Computed values

1. BrMoNdO4 (space group P-1), Se_Br, site 2i at 0.24 0.03 0.48, in the growth that favours it most: r²SCAN with HSE06 band edges formation energy with the Fermi level at midgap 1.71 eV
2. barium magnesium arsenide Ba2MgAs2 (space group Cmc21), V_As, site 4a at 0 0.44 0.8: r²SCAN+rVV10 with HSE06 band edges ZPL of the conduction-band-to-defect transition (initial charge state +2) 0.76 eV, relaxation energy for electron capture in charge state +2 0.23 eV, mean phonon energy E_ph for capture of an electron by the +2 charge state 19 meV, S (Huang–Rhys, lower bound) for e⁻ capture at q = +2 11.9, classical energy barrier to non-radiative electron capture by the defect in charge state +2 0.31 eV, emission peak energy for radiative electron capture in charge state +2 0.53 eV
3. AsBa2Li2Sb (space group P-6m2), C_As: hybrid DFT (HSE06) (remark: further charges may be stable) (2+/0) charge transition level above the VBM 0.36 eV, (2+/0) charge transition level below the CBM 0.99 eV, (0/−) charge transition level above the VBM 0.89 eV, (0/−) charge transition level below the CBM 0.45 eV
4. bismuth tantalum oxide Bi3TaO7 (space group P-1), H_i: r²SCAN with HSE06 band edges (remark: further charges may be stable) (+/−) charge transition level above the VBM 2.72 eV, (+/−) charge transition level below the CBM 1.01 eV
5. CaNiO6Si2 clinopyroxene(110) surface, outermost layer O, subsurface Ni, from the bulk band edges: r²SCAN+U VBM depth below vacuum 7.42 eV
6. Ge2Na2O7Zr(1-10) surface (space group P-1), outermost layer O, subsurface O and Na, from the bulk band edges: hybrid DFT (HSE06) EA 1.92 eV
7. sodium barium tantalum oxide NaBa3TaO6 (space group R-3c), Mg_Na, in the growth that favours it most: r²SCAN with HSE06 band edges (remark: further charges may be stable) defect formation energy of the +1 charge state for E_F at the valence band edge -3.14 eV, defect formation energy of the 0 charge state for E_F at the valence band edge 1.43 eV
8. Bi2O10Te2W (space group C2/c), H_i: r²SCAN+rVV10 with HSE06 band edges (remark: further charges may be stable) (+/−) charge transition level above the VBM 3.14 eV, (+/−) charge transition level below the CBM 0.77 eV
9. lithium strontium niobium nitride Li3Sr2NbN4 (space group Pnnm), (010) face, outermost layer a half layer of N, subsurface a half layer of Sr, a half layer of N and Li2Nb, from the bulk band edges: DFT (r2SCAN) VBM depth below vacuum 4.28 eV
10. fcc indium(111) surface, outermost layer In, subsurface In: DFT (r2SCAN) shift of the outer In atoms toward the vacuum, relative to the slab midplane 0.09 Å
11. 1T-PtS2 (space group P-3m1): r²SCAN+rVV10 formation enthalpy -0.44 eV per atom; vs experiment: formation enthalpy -108.8 kJ/mol
12. chalcopyrite silver indium telluride, V_Ag: hybrid DFT (HSE06) (0/−) charge transition level above the VBM 0.03 eV, (0/−) charge transition level below the CBM 0.96 eV